C6H4N4S (space group Pbcn, #60) by r²SCAN+rVV10 → hole effective mass along [001] 1.8 mₑ, a-axis hole mass mh,a 3.8 mₑ, hole effective mass along the b axis 37 mₑ
Sr4P2BrCl (space group P2/m, #10) by r²SCAN+rVV10 → hole effective mass along the b axis 1.9 mₑ, effective hole mass along a direction tilted 9° from the normal to the b–c plane 4.0 mₑ, hole band mass in a direction inclined at 9° to [001] 6.6 mₑ
YCu3Te3 (space group R-3, #148) by DFT-r2SCAN → mh* (ab plane) 0.33 mₑ, hole effective mass along [001] 0.64 mₑ
PbGeS3 (space group P21/c, #14) by r²SCAN+rVV10 → hole effective mass along the b axis 0.47 mₑ, hole effective mass along a direction 15° from [10−1] 1.3 mₑ, hole effective mass along a direction 12° from [101] 4.8 mₑ
Y2HfO5 (space group Pnma, #62) by DFT-r2SCAN → hole effective mass along [001] 2.4 mₑ, a-axis hole mass mh,a 2.7 mₑ, hole effective mass along the b axis 3.6 mₑ
AcCrO4Cl (space group C2/m, #12) by DFT-r2SCAN → hole effective mass along [001] 0.72 mₑ
Na4CaP6O18 (space group C2/c, #15) by DFT-r2SCAN → hole band mass in a direction inclined at 5° to [001] 8.3 mₑ, effective hole mass along a direction tilted 5° from the normal to the b–c plane 26 mₑ, hole effective mass along the b axis 47 mₑ
KBeAs (space group P-6m2, #187) by DFT-r2SCAN → mh* (ab plane) 0.36 mₑ, hole effective mass along [001] 14 mₑ
strontium aluminum fluoride (SrAlF5) (space group C2/c, #15) by DFT-r2SCAN → hole effective mass at 6° from the a axis 9.0 mₑ, hole effective mass along the b axis 18 mₑ, hole effective mass at 6 degrees from the direction perpendicular to the ab plane 34 mₑ
thorium nitride fluoride (ThNF) (space group R-3m, #166) by DFT-r2SCAN → mh* (ab plane) 0.74 mₑ
Rb4SiS4 (space group P42/nmc, #137) by r²SCAN+rVV10 → mh* (ab plane) 7.1 mₑ, hole effective mass along [001] 11 mₑ
Sr8Ga16S31 (space group P1, #1) by DFT-r2SCAN → a-axis hole mass mh,a 3.1 mₑ, hole effective mass at 19° from the normal to the ac plane 34 mₑ
Rb3Ho2ErTe6 (space group C2/m) by r²SCAN+rVV10 → hole effective mass along the b axis 0.37 mₑ, a-axis hole mass mh,a 0.37 mₑ, effective mass of holes along c* 2.6 mₑ
Ac2ZnCrO6 (space group P4/mmm, #123) by r²SCAN+U → mh* (ab plane) 0.87 mₑ, hole effective mass along [001] 1.2 mₑ
wurtzite AlSb (space group P63mc) by r²SCAN+rVV10 → mh* (ab plane) 0.50 mₑ, hole effective mass along [001] 0.81 mₑ [measured: AlSb (F-43m): hole mass = 0.4 m_e (mean value), hole mass = 0.39 m_e]
Cu2NpSb2O4Se2 (space group C2/m) by DFT-r2SCAN → hole effective mass along the b axis 0.69 mₑ, hole effective mass at 6° from the a axis 2.6 mₑ, hole effective mass at 6 degrees from the direction perpendicular to the ab plane 12 mₑ